When BiMoN3 (Ama2) is calculated with BEEF-vdW, the hole mass (harmonic mean over directions) is 0.485 m_e and the median energy of the optical transitions is 3.406 eV.
When Zn2Al2N2SO (No. 6) is calculated with DFT (r2SCAN), the hole mass (harmonic mean over directions) is 0.575 m_e.